Compound; Space group; Theory; Film k at 365 nm; n (film, λ = 365 nm)
tetragonal Tm2BiO2; No. 139; r2SCAN, with independent particles; 0.69; 2.84